Calculated properties

Formula & Functional & Remark & Result \\
\hline
interface of SrHfO$_{3}$ with BaHf$_{0.75}$Ti$_{0.25}$O$_{3}$ grown on BaHf$_{0.75}$Ti$_{0.25}$O$_{3}$(001) & a dielectric-dependent hybrid with spin–orbit coupling & this method failed a lab check: barrier for electrons & conduction band discontinuity ΔE$_{c}$ (positive if higher in BaHf$_{0.75}$Ti$_{0.25}$O$_{3}$) -1.670 eV \\
interface of AlAs$_{0.375}$P$_{0.625}$ with In$_{0.3125}$Al$_{0.6875}$As$_{0.125}$P$_{0.875}$ grown on GaP(001) & HSE06 with spin–orbit coupling & - & conduction band discontinuity ΔE$_{c}$ (positive if higher in In$_{0.3125}$Al$_{0.6875}$As$_{0.125}$P$_{0.875}$) 0.098 eV; valence band discontinuity ΔE$_{v}$ (positive if higher in AlAs$_{0.375}$P$_{0.625}$) -0.153 eV; theoretical E$_{g}$(AlAs$_{0.375}$P$_{0.625}$) 1.904 eV; theoretical E$_{g}$(In$_{0.3125}$Al$_{0.6875}$As$_{0.125}$P$_{0.875}$) 1.849 eV \\
interface of In$_{0.375}$Al$_{0.625}$Sb with In$_{0.4375}$Ga$_{0.5625}$Sb grown on In$_{0.4375}$Ga$_{0.5625}$Sb(001) & HSE06 with spin–orbit coupling & - & conduction band discontinuity ΔE$_{c}$ (positive if higher in In$_{0.4375}$Ga$_{0.5625}$Sb) -0.717 eV; valence band discontinuity ΔE$_{v}$ (positive if higher in In$_{0.375}$Al$_{0.625}$Sb) -0.276 eV; theoretical E$_{g}$(In$_{0.375}$Al$_{0.625}$Sb) 1.229 eV; theoretical E$_{g}$(In$_{0.4375}$Ga$_{0.5625}$Sb) 0.236 eV \\
interface of Hg$_{0.5}$Zn$_{0.5}$S with Cd$_{0.125}$Mg$_{0.875}$S grown on GaAs(001) & HSE06 with spin–orbit coupling & - & conduction band discontinuity ΔE$_{c}$ (positive if higher in Cd$_{0.125}$Mg$_{0.875}$S) 1.413 eV; valence band discontinuity ΔE$_{v}$ (positive if higher in Hg$_{0.5}$Zn$_{0.5}$S) 1.060 eV; theoretical E$_{g}$(Hg$_{0.5}$Zn$_{0.5}$S) 1.577 eV; theoretical E$_{g}$(Cd$_{0.125}$Mg$_{0.875}$S) 4.050 eV \\
interface of LaAl$_{0.5}$Lu$_{0.5}$O$_{3}$ with SrTiO$_{3}$ grown on SrTiO$_{3}$(001) & a dielectric-dependent hybrid with spin–orbit coupling & this method failed a lab check: barrier for electrons & conduction band discontinuity ΔE$_{c}$ (positive if higher in SrTiO$_{3}$) -3.077 eV \\
interface of InP with InAs$_{0.125}$P$_{0.875}$ grown on InP(110) & HSE06 with spin–orbit coupling & - & conduction band discontinuity ΔE$_{c}$ (positive if higher in InAs$_{0.125}$P$_{0.875}$) -0.042 eV; valence band discontinuity ΔE$_{v}$ (positive if higher in InP) -0.099 eV; theoretical E$_{g}$(InP) 1.384 eV; theoretical E$_{g}$(InAs$_{0.125}$P$_{0.875}$) 1.244 eV \\
interface of β-Al$_{1.25}$In$_{0.5}$Ga$_{0.25}$O$_{3}$ with β-Al$_{1.25}$Ga$_{0.75}$O$_{3}$ grown on β-Al$_{0.25}$Ga$_{1.75}$O$_{3}$(001) & a dielectric-dependent hybrid with spin–orbit coupling & - & conduction band discontinuity ΔE$_{c}$ (positive if higher in β-Al$_{1.25}$Ga$_{0.75}$O$_{3}$) 0.643 eV; theoretical E$_{g}$(β-Al$_{1.25}$In$_{0.5}$Ga$_{0.25}$O$_{3}$) 5.601 eV; theoretical E$_{g}$(β-Al$_{1.25}$Ga$_{0.75}$O$_{3}$) 6.407 eV \\
interface of In$_{0.9375}$Ga$_{0.0625}$P with In$_{0.5625}$Ga$_{0.4375}$As grown on In$_{0.9375}$Ga$_{0.0625}$P(001) & HSE06 with spin–orbit coupling & - & conduction band discontinuity ΔE$_{c}$ (positive if higher in In$_{0.5625}$Ga$_{0.4375}$As) -0.323 eV; valence band discontinuity ΔE$_{v}$ (positive if higher in In$_{0.9375}$Ga$_{0.0625}$P) -0.477 eV; theoretical E$_{g}$(In$_{0.9375}$Ga$_{0.0625}$P) 1.412 eV; theoretical E$_{g}$(In$_{0.5625}$Ga$_{0.4375}$As) 0.612 eV \\
In0.25Al0.75P/In0.3125Al0.1875Ga0.5P on AlP(001) & HSE06 with spin–orbit coupling & - & conduction band discontinuity ΔE$_{c}$ (positive if higher in In$_{0.3125}$Al$_{0.1875}$Ga$_{0.5}$P) 0.306 eV; valence band discontinuity ΔE$_{v}$ (positive if higher in In$_{0.25}$Al$_{0.75}$P) -0.322 eV; theoretical E$_{g}$(In$_{0.25}$Al$_{0.75}$P) 2.065 eV; theoretical E$_{g}$(In$_{0.3125}$Al$_{0.1875}$Ga$_{0.5}$P) 2.049 eV \\
CdS0.1875Se0.8125/MgS0.0625Se0.4375Te0.5 on ZnTe(001) & HSE06 with spin–orbit coupling & - & conduction band discontinuity ΔE$_{c}$ (positive if higher in MgS$_{0.0625}$Se$_{0.4375}$Te$_{0.5}$) 1.475 eV; valence band discontinuity ΔE$_{v}$ (positive if higher in CdS$_{0.1875}$Se$_{0.8125}$) -0.095 eV; theoretical E$_{g}$(CdS$_{0.1875}$Se$_{0.8125}$) 1.474 eV; theoretical E$_{g}$(MgS$_{0.0625}$Se$_{0.4375}$Te$_{0.5}$) 2.854 eV \\
interface of LaAl$_{0.75}$Lu$_{0.25}$O$_{3}$ with KTaO$_{3}$ grown on LaAl$_{0.75}$Lu$_{0.25}$O$_{3}$(001) & a dielectric-dependent hybrid with spin–orbit coupling & this method failed a lab check: barrier for electrons & conduction band discontinuity ΔE$_{c}$ (positive if higher in KTaO$_{3}$) -2.589 eV \\
interface of AlSb with In$_{0.9375}$Al$_{0.0625}$As grown on InAs(001) & HSE06 with spin–orbit coupling & - & conduction band discontinuity ΔE$_{c}$ (positive if higher in In$_{0.9375}$Al$_{0.0625}$As) -1.282 eV; valence band discontinuity ΔE$_{v}$ (positive if higher in AlSb) 0.257 eV; theoretical E$_{g}$(AlSb) 1.419 eV; theoretical E$_{g}$(In$_{0.9375}$Al$_{0.0625}$As) 0.394 eV \\